interstitial O near the interface of amorphous HfO2 on amorphous In3GaZn2O8 (1.0 Å into the amorphous HfO2 from interface 1, bonded to 2 Hf + 1 O + 1 Zn at charge +2, bonded to 1 Hf + 1 In + 1 Zn at charge -2, Fermi level at the VBM of amorphous In3GaZn2O8, against O2 molecules) was studied in HISS (remark: one site in one model; includes a wider rearrangement of the stack; the defect moves or rebonds away from this site; not converged with the cell's size; not checked against measurements), where its formation energy for a defect charge of +2 equals -1.50 eV.

CH3CH2CH2 adsorbed on Rh(100) was studied in rev-vdW-DF2 (remark: this method missed its lab check), where its ΔE<sub>form</sub> (ref. CH<sub>4</sub>(g) and H<sub>2</sub>(g)) equals 1.37 eV.

CHC adsorbed on Ru/Si-terminated CsCl-type RuSi(110) precovered with 9.3 SiCl per nm² (lateral cell area: 0.97 nm²) was studied in optB88-vdW//rev-vdW-DF2 (remark: the same calculation in rev-vdW-DF2 missed its lab check on clean surfaces; the surface itself rearranges; the layer rearranges into a lower form than its reference), where its ΔE<sub>form</sub> (ref. CH<sub>4</sub>(g) and H<sub>2</sub>(g)) equals 4.66 eV and its adsorption energy relative to that on the clean surface (positive = destabilized) equals 1.36 eV.

an H interstitial near where SiO<sub>2</sub> meets the (1-100) face of GaN (3.5 Å into the amorphous SiO2 from interface 2, bonded to 1 O at charge +1, bonded to 1 Si at charge -1, Fermi level at the VBM of GaN, against H2 molecules) was studied in r2SCAN (remark: one site in one model; its depth differs with its charge; not checked against measurements), where its formation energy for a defect charge of +1 equals -1.60 eV.

O_i near the a-Al<sub>2</sub>O<sub>3</sub>/a-SiO<sub>2</sub> interface (5.5 Å from interface 2 in a-Al<sub>2</sub>O<sub>3</sub>, bonded to 1 O for q = +2 and to 2 Al for q = -2, E<sub>F</sub> at the VBM of a-Al<sub>2</sub>O<sub>3</sub>, relative to O<sub>2</sub> molecules) was studied in HSE06 (remark: one site in one model; the defect moves or rebonds away from this site; its depth differs with its charge; not checked against measurements), where its formation energy for a defect charge of -1 equals 3.15 eV.

substitutional aluminum (Al_Zr) near the interface in an amorphous ZrO<sub>2</sub>-on-Al<sub>2</sub>O<sub>3</sub> stack, both layers amorphous (1.3 Å into the amorphous ZrO2 from interface 1, at a site bonded to 7 O, Fermi level at the VBM of amorphous ZrO2, against fcc Al and hcp Zr) was studied in r2SCAN (remark: one site in one model; not checked against measurements), where its formation energy for a defect charge of -1 equals 4.75 eV.

AlH(CH<sub>3</sub>) on the Al-terminated (100) surface of RuAl precovered with 5.6 Cl/nm² (lateral cell area: 1.07 nm²) was studied in r2SCAN+rVV10//rev-vdW-DF2 (remark: the same calculation in rev-vdW-DF2 missed its lab check on clean surfaces; the search may have missed a lower arrangement of the layer), where its E<sub>f</sub> relative to Al(s) and CH<sub>4</sub>(g) equals -0.97 eV and its adsorption energy relative to that on the clean surface (positive = destabilized) equals -1.19 eV.

Within HISS, Ga_As defect near the interface between Al<sub>2</sub>O<sub>3</sub> and As-terminated GaAs(001) (1.5 Å into the GaAs from interface 2, the lower As-terminated (001) face of GaAs against Al2O3, at a site bonded to 1 Al + 1 As + 2 Ga, Fermi level at the VBM of GaAs, against α-Ga and grey As) (remark: one site in one model; a hybrid's energy for a metal is a doubtful reference; not checked against measurements) is found to have a formation energy for a defect charge of -1 of 2.01 eV and a formation energy for a defect charge of -2 of 3.05 eV.

Within rev-vdW-DF2, the OC(O)CC(O)O/Pt(111) adsorption system (remark: this method missed its lab check) is found to have a formation energy relative to H<sub>2</sub>O(g), CH<sub>4</sub>(g) and H<sub>2</sub>(g) of 6.63 eV.

vacant O site near the boundary between non-crystalline HfO<sub>2</sub> and non-crystalline Al<sub>2</sub>O<sub>3</sub> (d = 5.0 Å from interface 1 into a-Al<sub>2</sub>O<sub>3</sub>, local coordination 3 × Al, E<sub>F</sub> = E<sub>V</sub> (a-HfO<sub>2</sub>), μ ref. O<sub>2</sub> molecule) was studied in HSE06 (remark: one site in one model; not converged with the cell's size; not checked against measurements), where its formation energy for a defect charge of 0 equals 6.72 eV.

atomic Al adsorbed on Al-terminated γ-TiAl(110) precovered with 15.3 Al per nm² (lateral cell area: 1.37 nm²) was studied in optB88-vdW//rev-vdW-DF2 (remark: the same calculation in rev-vdW-DF2 missed its lab check on clean surfaces), where its E<sub>f</sub> vs. bulk Al equals -0.07 eV and its adsorption energy relative to that on the clean surface (positive = destabilized) equals -0.27 eV.

Within DD-PBE0, F_i in amorphous Ga<sub>2</sub>O<sub>3</sub> (site where it relaxes to a fluoride ion in charge state -1, F coordinated to two Ga atoms at 1.89 and 1.97 Å, E<sub>F</sub> at the CBM, relative to ½F<sub>2</sub>) (remark: a learned potential made the glass; not checked against measurements; one site in one model) is found to have an energy of formation for charge state -1 of -4.64 eV.

O interstitial near the o-Hf<sub>0.5</sub>Zr<sub>0.5</sub>O<sub>2</sub>(100)/a-SiO<sub>2</sub> interface (1.2 Å into the amorphous SiO2 from interface 1, bonded to 1 O + 1 Si at charge +2, bonded to 1 Hf + 1 Si at charge -2, Fermi level at the VBM of orthorhombic Hf0.5Zr0.5O2, against O2 molecules) was studied in r2SCAN (remark: one site in one model; not converged with the cell's size; not checked against measurements), where its formation energy for a defect charge of -2 equals 3.88 eV.

Within HISS, Ga on Hf's site near the interface of amorphous HfO2 on amorphous InGa3Zn2O8 (1.5 Å into the amorphous HfO2 from interface 2, at a site bonded to 6 O, Fermi level at the VBM of amorphous InGa3Zn2O8, against α-Ga and hcp Hf) (remark: one site in one model; a hybrid's energy for a metal is a doubtful reference; not checked against measurements) is found to have a formation energy for a defect charge of +1 of 5.43 eV and a formation energy for a defect charge of -1 of 9.12 eV.

a near-interface oxygen interstitial in Al<sub>2</sub>O<sub>3</sub>/4H-SiC(0001) (5.2 Å into the amorphous Al2O3 from interface 2, the C face, (000-1), of 4H-SiC against Al2O3, bonded to 2 Al at charge 0, bonded to 3 Al at charge -2, Fermi level at the VBM of 4H-SiC, against O2 molecules) was studied in r2SCAN (remark: one site in one model; not checked against measurements), where its formation energy for a defect charge of -1 equals 0.65 eV.

Within HSE06, O vacancy close to the GaN(0001)/HfO<sub>2</sub> interface (0.8 Å into the amorphous HfO2 from interface 1, the Ga face, (0001), of GaN against HfO2, at a site bonded to 1 Ga + 2 Hf, Fermi level at the VBM of GaN, against O2 molecules) (remark: one site in one model; includes a wider rearrangement of the stack; not converged with the cell's size; not checked against measurements) is found to have a formation energy for a defect charge of +1 of 2.82 eV and a formation energy for a defect charge of 0 of 4.84 eV.

Within optB88-vdW//rev-vdW-DF2, Ta(CH<sub>3</sub>)<sub>3</sub>(NH)Cl<sub>2</sub>* on the N-terminated ε-TaN(10-11) surface (remark: the same calculation in rev-vdW-DF2 missed its lab check; some starts fell apart, so it may be short-lived) is found to have an energy of formation from Ta(s), CH<sub>4</sub>(g), HCl(g), NH<sub>3</sub>(g) and H<sub>2</sub>(g) of -3.47 eV.

Within RPBE//rev-vdW-DF2, CH<sub>3</sub>CHI on Cl-precovered Mo(110) (8.9 Cl/nm²) (lateral cell area: 1.12 nm²) (remark: the same calculation in rev-vdW-DF2 missed its lab check on clean surfaces; the layer rearranges into a higher form than its reference, and a lower one may exist) is found to have a formation energy relative to CH<sub>4</sub>(g), HI(g) and H<sub>2</sub>(g) of 4.34 eV.

Within RPBE//rev-vdW-DF2, Al(N(CH3)2)F adsorbed on Al-terminated D023-ZrAl3(110) (remark: the same calculation in rev-vdW-DF2 missed its lab check) is found to have an energy of formation from Al(s), CH<sub>4</sub>(g), NH<sub>3</sub>(g), HF(g) and H<sub>2</sub>(g) of -0.24 eV.

CH<sub>3</sub>O on O-precovered Ru(10-15) (8.9 O/nm²) (lateral cell area: 1.35 nm²) was studied in r2SCAN+rVV10//rev-vdW-DF2 (remark: the same calculation in rev-vdW-DF2 missed its lab check on clean surfaces; the layer rearranges into a higher form than its reference, and a lower one may exist; the search may have missed a lower arrangement of the layer), where its formation energy relative to CH<sub>4</sub>(g), H<sub>2</sub>O(g) and H<sub>2</sub>(g) equals 0.54 eV and its adsorption energy relative to that on the clean surface (positive = destabilized) equals 0.59 eV.

SiH2I adsorbed on Si-terminated Mo3Si(110) precovered with 3.7 PF3 per nm² (1.35 nm² cell) was studied in r2SCAN+rVV10//rev-vdW-DF2 (remark: the same calculation in rev-vdW-DF2 missed its lab check on clean surfaces), where its formation energy relative to SiH<sub>4</sub>(g), HI(g) and H<sub>2</sub>(g) equals -1.78 eV.

substitutional nitrogen (N_O) near the interface in an amorphous SiO<sub>2</sub>-on-InGaZnO<sub>4</sub> stack, both layers amorphous (0.8 Å into the amorphous InGaZnO4 from interface 1, at a site bonded to 1 Ga + 1 In + 1 Si, Fermi level at the VBM of amorphous InGaZnO4, against N2 molecules and O2 molecules) was studied in HSE06 (remark: one site in one model; includes a wider rearrangement of the stack; not converged with the cell's size; not checked against measurements), where its formation energy for a defect charge of +3 equals -1.65 eV and its formation energy for a defect charge of +2 equals 0.86 eV.

SiHI2 adsorbed on Si-terminated tetragonal MoSi2(112) precovered with 6.5 Br per nm² (1.24 nm² cell) was studied in optB88-vdW//rev-vdW-DF2 (remark: the same calculation in rev-vdW-DF2 missed its lab check on clean surfaces; the surface itself rearranges; the layer rearranges into a higher form than its reference, and a lower one may exist; the layer has a lower arrangement that the search missed), where its formation energy relative to HI(g), SiH<sub>4</sub>(g) and H<sub>2</sub>(g) equals -1.68 eV.

atomic O adsorbed on Al/Co-terminated CoAl(110) precovered with 3.3 Al(CH3) per nm² (0.91 nm² cell) was studied in rev-vdW-DF2 (remark: this method missed its lab check on clean surfaces; the program warned about an electronic state), where its ΔE<sub>form</sub> (ref. H<sub>2</sub>O(g) and H<sub>2</sub>(g)) equals -0.80 eV and its adsorption energy relative to that on the clean surface (positive = destabilized) equals -0.03 eV.

Co(CH3CH(CH2)NC(CH3)NCH(CH3)CH3) adsorbed on Co/Si-terminated CoSi(100) precovered with 15.4 Si per nm² (1.56 nm² cell) was studied in r2SCAN+rVV10//rev-vdW-DF2 (remark: the same calculation in rev-vdW-DF2 missed its lab check on clean surfaces; the surface itself rearranges; the layer rearranges into a higher form than its reference, and a lower one may exist; the layer is metastable; the slab's lower magnetic state isn't used), where its formation energy taking Co(s), CH<sub>4</sub>(g), NH<sub>3</sub>(g) and H<sub>2</sub>(g) as the reference states equals 5.72 eV.

Within r2SCAN+rVV10//rev-vdW-DF2, NiCl on the Ni/Si-terminated NiSi(111) surface at an initial Si adatom coverage of 2.6 nm⁻² (lateral cell area: 1.16 nm²) (remark: the same calculation in rev-vdW-DF2 missed its lab check on clean surfaces) is found to have a formation energy referenced to solid Ni and gas-phase HCl and H<sub>2</sub> of -1.64 eV and an adsorption energy relative to that on the clean surface (positive = destabilized) of 0.41 eV.

Al(CH<sub>3</sub>)Cl on the θ-CuAl<sub>2</sub>(101) surface terminated by Al and Cu was studied in rev-vdW-DF2 (remark: this method missed its lab check), where its formation energy taking Al(s), CH<sub>4</sub>(g), HCl(g) and H<sub>2</sub>(g) as the reference states equals -1.35 eV.

substitutional copper (Cu_Ga) near the interface in an amorphous Al<sub>2</sub>O<sub>3</sub>-on-InGa<sub>3</sub>Zn<sub>2</sub>O<sub>8</sub> stack, both layers amorphous (0.4 Å into the amorphous InGa3Zn2O8 from interface 1, at a site bonded to 4 O, Fermi level at the VBM of amorphous InGa3Zn2O8, against fcc Cu and α-Ga) was studied in HSE06 (remark: one site in one model; includes a wider rearrangement of the stack; not converged with the cell's size; its depth differs with its charge; a hybrid's energy for a metal is a doubtful reference; not checked against measurements), where its formation energy for a defect charge of +3 equals 1.57 eV and its formation energy for a defect charge of +2 equals 2.14 eV.

interstitial C near the polar-face SiO<sub>2</sub>/4H-SiC interfaces, model 3 (0.6 Å into the amorphous SiO2 from interface 2, the C face, (000-1), of 4H-SiC against SiO2, bonded to 1 C + 1 O at charge +2, bonded to 1 C + 1 H + 2 Si at charge -2, Fermi level at the VBM of 4H-SiC, against graphite) was studied in r2SCAN (remark: one site in one model; includes a wider rearrangement of the stack; not checked against measurements), where its formation energy for a defect charge of 0 equals 2.89 eV.

adsorbed AlH(CH<sub>3</sub>) on a NiAl(110) surface terminated by aluminum and nickel and already carrying 2.4 acetylacetonate ligands per square nanometer (1.64 nm² cell, acac: acetylacetonate) was studied in optB88-vdW//rev-vdW-DF2 (remark: the same calculation in rev-vdW-DF2 missed its lab check on clean surfaces), where its E<sub>f</sub> relative to Al(s) and CH<sub>4</sub>(g) equals -1.05 eV.

Within r2SCAN, V_Si near the interface of HfO<sub>2</sub>/SiO<sub>2</sub> on Si<sub>0.5</sub>Ge<sub>0.5</sub>(001) strained to Si (7.4 Å into the Si0.5Ge0.5 from interface 1, the upper (001) face of Si0.5Ge0.5 against SiO2, at a site bonded to 4 Si, Fermi level at the VBM of Si0.5Ge0.5, against Si) (remark: one site in one model; a nearby site is lower; a lower state of another sort isn't counted; not checked against measurements) is found to have a formation energy for a defect charge of 0 of 3.63 eV.

SiH<sub>3</sub>SiH<sub>2</sub>SiH<sub>2</sub> on the Si-terminated (111) surface of NiSi<sub>2</sub> precovered with 15.6 Ni/nm² (lateral cell area: 1.15 nm²) was studied in optB88-vdW//rev-vdW-DF2 (remark: the same calculation in rev-vdW-DF2 missed its lab check on clean surfaces; an adsorbate has partly split; an adsorbed state may be short-lived), where its ΔE<sub>form</sub> (ref. SiH<sub>4</sub>(g) and H<sub>2</sub>(g)) equals -3.17 eV.